compound & system & theory & remark & a-axis high-frequency permittivity ε∞ & ε∞ (E ∥ b) & electronic (ion-clamped) permittivity along c \\
\hline
TiO2 in the rutile structure & (110) film strained 25% of the way to the lattice of RuO2, space group Cmmm, the ideal rutile cell's axes a ≤ b & PBEsol on r²SCAN+rVV10 geometries & this method missed its lab check; its symmetry isn't settled & 7.53 & 7.53 & 8.87 \\
rutile-phase TiO2 with 1 substitutional Hf on the Ti sublattice per 8-formula-unit supercell & (001) film at +2% biaxial strain, space group C2, the ideal rutile cell's axes a ≤ b & PBEsol on r²SCAN+rVV10 geometries & this method missed its lab check & 6.44 & 6.44 & 7.99 \\
TiO2 in the rutile structure with 2 N in place of O and 1 vacant O site for every 16 formula units & lowest arrangement found, stress-free, space group Cm, the ideal rutile cell's axes a ≤ b & PBEsol & the same calculation in PBEsol on the r2SCAN+rVV10 structure missed its lab check & 7.02 & 7.02 & 8.49 \\
Ruddlesden-Popper Ca2ZrO4 & (001) film at 0% biaxial strain, space group Pbca, the ideal Ruddlesden-Popper cell's axes a ≤ b & LDA & the same calculation in PBEsol on the r2SCAN+rVV10 structure missed its lab check & 4.23 & 4.23 & 4.11 \\
anatase TiO2 with 1 La for Ti and 1 Ta for Ti in 16 formula units & lowest arrangement found, stress-free, space group C2, the ideal anatase cell's axes a ≤ b & PBEsol on r²SCAN+rVV10 geometries & this method missed its lab check & 6.23 & 6.23 & 5.62 \\
SrHfO3 (perovskite) & (110) film at -2% biaxial strain, space group Pnma, pseudocubic axes a ≤ b & LDA & the same calculation in PBEsol on the r2SCAN+rVV10 structure missed its lab check & 4.49 & 4.49 & 4.44 \\
LaScO3 (perovskite) & (111) film at -2% biaxial strain, space group P21/c, pseudocubic axes a ≤ b ≤ c & PBEsol on r²SCAN+rVV10 geometries & this method missed its lab check & 5.01 & 5.14 & 5.14 \\
perovskite SrTiO3 with 1 Ba for Sr in 4 formula units & (001) film clamped to the lattice of SrRuO3, space group Pm, pseudocubic axes a ≤ b & PBEsol & the same calculation in PBEsol on the r2SCAN+rVV10 structure missed its lab check; for one orientation of the dopants & 6.28 & 6.28 & 5.97 \\
rutile TiO2 with 2 Al for Ti and 1 O vacancy in 8 formula units & lowest arrangement found, (101) film clamped to the lattice of IrO2, space group P1, the ideal rutile cell's axes & LDA & the same calculation in PBEsol on the r2SCAN+rVV10 structure missed its lab check & 5.72 & 5.58 & 6.56 \\
oxygen-deficient Ga-doped rutile TiO2 (2 Ti-site Ga and 1 O vacancy in 8 f.u.) & lowest arrangement found, (101) film clamped to the lattice of IrO2, space group P1, the ideal rutile cell's axes & PBEsol on r²SCAN+rVV10 geometries & this method missed its lab check; for one orientation of the dopants & 6.27 & 6.03 & 7.01 \\
CaZrO3 (perovskite) & (001) film at -3% biaxial strain, space group P21/m, pseudocubic axes a ≤ b & PBEsol & the same calculation in PBEsol on the r2SCAN+rVV10 structure missed its lab check & 4.74 & 4.62 & 4.76 \\
Zr-alloyed RP Sr2TiO4 (2 Ti → Zr per 4 f.u.) & lowest arrangement found, stress-free, space group P21/c, the ideal Ruddlesden-Popper cell's axes a ≤ b & PBEsol on r²SCAN+rVV10 geometries & this method missed its lab check & 4.62 & 4.62 & 4.55 \\
anatase TiO2 supercell of 8 formula units with 4 Sc and 4 Ta substituting for Ti & lowest arrangement found, stress-free, space group P2/c, the ideal anatase cell's axes a ≤ b & LDA & the same calculation in PBEsol on the r2SCAN+rVV10 structure missed its lab check & 4.64 & 4.64 & 4.51 \\
oxygen-deficient Zn-doped rutile TiO2 (1 Ti-site Zn and 1 O vacancy in 16 f.u.) & lowest arrangement found, stress-free, space group Cm, the ideal rutile cell's axes a ≤ b & PBEsol on r²SCAN+rVV10 geometries & this method missed its lab check & 6.79 & 6.79 & 8.05 \\
SrTiO3 perovskite (1 Ti_Sr + 1 Sr vacancy per 8 f.u.) & lowest arrangement found, stress-free, space group P1, pseudocubic axes a ≤ b ≤ c & PBEsol & the same calculation in PBEsol on the r2SCAN+rVV10 structure missed its lab check; functionals give different space groups & 5.87 & 5.97 & 5.30 \\
Hf-site co-substituted SrHfO3 perovskite (1 Sc + 1 Ta, 8-f.u. cell) & lowest arrangement found, stress-free, space group P-1, pseudocubic axes a ≤ b ≤ c & PBEsol & the same calculation in PBEsol on the r2SCAN+rVV10 structure missed its lab check & 4.49 & 4.53 & 4.53 \\
anatase TiO2 supercell of 8 formula units with 2 Ga and 2 Ta substituting for Ti & lowest arrangement found, stress-free, space group C2/m, the ideal anatase cell's axes a ≤ b & PBEsol on r²SCAN+rVV10 geometries & this method missed its lab check & 5.72 & 5.57 & 5.28 \\
rutile-type TiO2 with 4 substitutional Al on the Ti sublattice and 2 vacancies on the O sublattice per 8-formula-unit cell & lowest arrangement found, stress-free, space group P1, the ideal rutile cell's axes a ≤ b & PBEsol on r²SCAN+rVV10 geometries & this method missed its lab check; the rutile cell is probably only metastable & 4.76 & 4.75 & 5.15 \\
perovskite cell of 8 SrTiO3 units with 2 of its titanium atoms replaced by tin & one quasi-random cell, stress-free, space group Cmc21, pseudocubic axes a ≤ b ≤ c & PBEsol on r²SCAN+rVV10 geometries & this method missed its lab check; its symmetry isn't settled & 5.45 & 5.56 & 5.56 \\
Be-alloyed rock-salt MgO containing 4 Be in place of Mg per 16 formula units & one quasi-random cell, (111) film at +2% biaxial strain, space group P1, pseudocubic axes a ≤ b ≤ c & LDA & the same calculation in PBEsol on the r2SCAN+rVV10 structure missed its lab check; for one orientation of the dopants & 3.15 & 3.16 & 3.14 \\
Ti-site co-substituted SrTiO3 perovskite (1 Ga + 1 Nb, 8-f.u. cell) & lowest arrangement found, stress-free, space group P1, pseudocubic axes a ≤ b ≤ c & LDA & the same calculation in PBEsol on the r2SCAN+rVV10 structure missed its lab check & 5.85 & 5.84 & 5.95 \\
CaHfO3 (perovskite) & (001) film at 0% biaxial strain, space group Pnma, pseudocubic axes a ≤ b & PBEsol & the same calculation in PBEsol on the r2SCAN+rVV10 structure missed its lab check; functionals give different space groups & 4.46 & 4.39 & 4.46 \\
perovskite SrTiO3 with 4 Ca for Sr in 8 formula units & one quasi-random cell, (001) film clamped to the lattice of SrMoO3, space group Pm, pseudocubic axes a ≤ b & LDA & the same calculation in PBEsol on the r2SCAN+rVV10 structure missed its lab check; for one orientation of the dopants & 5.37 & 5.63 & 5.92 \\
TiO2 in the rutile structure & (101) film strained 50% of the way to the lattice of IrO2, space group P21/c, the ideal rutile cell's axes & PBEsol & the same calculation in PBEsol on the r2SCAN+rVV10 structure missed its lab check & 7.46 & 7.33 & 8.83 \\